With rev-vdW-DF2, we obtain for indium monobismuthide (space group #187) (ε_[0001] = -1%, uniaxial) (remark: doubtful: the k-mesh, or the interpolation on it, may be too coarse) a density of states within about 0.2 eV of the Fermi level of 0.553 states/eV per atom.
With r2SCAN, we obtain for BaMgAg2Al (space group I-4m2) (-1% uniaxial strain along [110]) a density of states within about 0.2 eV of the Fermi level of 0.531 states/eV per atom, an energy relative to the unstrained cell of 0.208 meV/atom and a uniaxial stress, positive in tension of -0.318 GPa.
Calculations on CoPtTi$_6$ (space group #139) ((001) biaxial strain, ε = +1%) with HSE06 (remark: doubtful: the average over energy may be far from the value at the Fermi level itself, and can even change the other way) yield a density of states within about 0.2 eV of the Fermi level of 0.843 states/eV per atom.
Calculations on CrRuTe (space group #63) (pressure: 4 GPa) with LDA yield a density of states within about 0.2 eV of the Fermi level of 1.041 states/eV per atom.
Calculations on Ge$_2$In$_2$La$_2$O (space group #139) with PBEsol yield a density of states within about 0.2 eV of the Fermi level of 0.545 states/eV per atom, a shear modulus (Hill average) of 36.35 GPa, a Young's modulus (Hill average) of 92.49 GPa, an elastic constant C11 of 118.9 GPa, an elastic constant C12 of 46.41 GPa and an elastic constant C13 of 30.52 GPa.
Calculations on Zr4HfSiN2 (space group P-6m2) (+2.4% biaxial strain in the (0001) plane, other dimensions held) with mBEEF yield a density of states within about 0.2 eV of the Fermi level of 0.640 states/eV per atom.
Calculations on As$_2$Mg$_2$Sc (space group #164) ((10-10) biaxial strain, ε = -3%) with vdW-DF-cx yield a density of states within about 0.2 eV of the Fermi level of 0.439 states/eV per atom.
Calculations on PtNiAl2 (space group I-4m2) with HSE06 yield a density of states within about 0.2 eV of the Fermi level of 0.168 states/eV per atom, a mean Fermi velocity of 10.51 10⁵ m/s and an energy relative to the Fm-3m structure of 57.50 meV/atom.